Task: estimate the HSE result for the point defect Re_i in diamond cubic silicon (charge 0, spin 1/2, about D2 symmetry, nucleus: Si with 4 Si at 2.35 to 2.36 Å, 4.5 Å from the atom with the most spin, mean of 4 alike, the higher in isotropic coupling's size of 2 such) (remark: sensitive to the k-mesh; the isotropic part lacks core polarization).
Answer: principal ²⁹Si hyperfine value (smallest in size) -22.9 MHz, principal ²⁹Si hyperfine value (middle in size) -23.5 MHz and principal ²⁹Si hyperfine value (largest in size) -25.3 MHz